Computed values

crystal; case; functional; remark; number of broken back bonds per cell
OH/H2O-terminated GaN(0001) (3:1, one ligand on every top Ga) after HCl adsorption at 1.9 nm⁻²; simulation cell with a 1.05 nm² cross-section parallel to the surface; r²SCAN+rVV10; "a rebuilt layer, which a real surface needn't reach; the polar slab has an unscreened field; the starting surface has a lower form"; 8